Simulation summary

orthorhombic HfZr2ScGa4Sb4 [Imm2]
functional: PET-OMAD-S (machine-learned potential)
volume: 21 Å³ per atom

CsAuC2 [P4/mmm]
functional: PET-OMat-S (machine-learned potential)
volume: 32 Å³ per atom